MnRu (space group Pm-3m) | r2SCAN | density: 9.66 g/cc | decomposition energy (negative if stable): -21 meV/atom | cohesive energy (E_coh): 4.88 eV atom⁻¹ | DOS at the Fermi level: 0.48 per eV per atom
Y4PdZn (space group F-43m) | r2SCAN | density: 5.65 g/cc | decomposition energy (negative if stable): 24 meV/atom | cohesive energy (E_coh): 4.10 eV atom⁻¹ | DOS at the Fermi level: 0.83 per eV per atom
BaCdAsH (space group P4/nmm) | r²SCAN+rVV10 | density: 5.94 g/cc | decomposition energy (negative if stable): 21 meV/atom | cohesive energy (E_coh): 3.02 eV atom⁻¹
PbTa3S6 (space group P63/mcm) | r2SCAN | density: 7.17 g/cc | decomposition energy (negative if stable): -58 meV/atom | cohesive energy (E_coh): 5.63 eV atom⁻¹ | DOS at the Fermi level: 0.26 per eV per atom